{"formula": "tetragonal CsInCl2F2", "sg": "P4/mmm", "xc": "r²SCAN+rVV10", "computed band gap [eV]": 4.20}
{"formula": "Ac2TiN3H", "sg": "Immm", "xc": "r2SCAN meta-GGA", "computed band gap [eV]": 0.25}
{"formula": "monoclinic PdSn4As2", "sg": "C2/m", "xc": "HSE06 hybrid DFT", "computed band gap [eV]": 0.00}
{"formula": "orthorhombic silver nitrate", "sg": "P2_12_12", "xc": "HSE06 hybrid DFT", "computed band gap [eV]": 3.86}